MoB (I41/amd), +3% uniaxial strain along [100] / PBEsol / N(E) within ~0.2 eV of E_F 0.347 states/eV per atom / total energy per atom referenced to zero strain 12.45 meV atom⁻¹ / stress along the uniaxial loading direction (positive for tension) 12.71 GPa
tetragonal ordered Ta0.5Nb0.5Pt3 (P4/mmm) / PBE / N(E) within ~0.2 eV of E_F 1.299 states/eV per atom
hexagonal CuIn2SnO6 (P-6m2), -0.5% (0001) biaxial strain / r²SCAN / N(E) within ~0.2 eV of E_F 0.091 states/eV per atom / spin polarisation in the vicinity of the Fermi level -53.04 % / maximum local spin moment 0.726 μB / total energy per atom referenced to zero strain 0.567 meV atom⁻¹ / mean biaxial stress (tension positive) -1.268 GPa
Ti4VCN4 (Immm) / LAK / N(E) within ~0.2 eV of E_F 0.456 states/eV per atom